Calculated properties

compound  system  functional  remark  activation barrier from the separately adsorbed reactants [eV]
reaction Ru(Me-amd)* + O* → Ru* + CH3NC(CH3)(O)NCH3* on Ru(0001)  Me-amd: N,N'-dimethylacetamidinate  optB88-vdW//rev-vdW-DF2  the same calculation in rev-vdW-DF2 missed its lab check; the saddle is only one stage's, and another may be higher; DFT didn't follow the whole path  2.47
NH$_3$* + F* → NH$_2$* + HF* on Mo(321)  -  optB88-vdW//rev-vdW-DF2  the same calculation in rev-vdW-DF2 missed its lab check  1.20